{"compound": "bilayer with MgI2 on top of MgAl2S4", "method": "r²SCAN+rVV10 with HSE06 band edges", "remark": "this method failed a lab check: barrier for holes", "valence band lineup (bottom layer measured from the top layer) [eV]": 0.808}